Calculated properties

Within r2SCAN+rVV10, one NH3 molecule in GeS2 (amorphous) (at one cell's bottleneck, in a ring of 11 Ge and 11 S atoms, centred 2.4 Å from the nearest atom of the undisturbed glass, closest contact H to S 2.24 Å) (remark: not checked against measurements; a learned potential made the glass; the barrier is only a lower bound for its path; a lower path may be missing) is found to have a permeation activation energy EP (maximum along the most favorable pathway through the glass, measured from the free gas) of 0.39 eV, an Ea for diffusion (highest transition state on the easiest route through the glass vs. the most stable site) of 2.35 eV and a zero-point contribution to the permeation barrier of 0.05 eV.

Within r2SCAN+rVV10, one N2 molecule in MgSiO3 (amorphous) (at one cell's bottleneck, in a ring of 2 Mg, 4 Si and 6 O atoms, centred 1.88 Å from the nearest atom of the undisturbed glass, closest contact N to O 2.25 Å) (remark: not checked against measurements; a learned potential made the glass; a lower path may be missing) is found to have a permeation activation energy EP (maximum along the most favorable pathway through the glass, measured from the free gas) of 2.99 eV, an Ea for diffusion (highest transition state on the easiest route through the glass vs. the most stable site) of 2.59 eV and a zero-point contribution to the permeation barrier of 0.08 eV.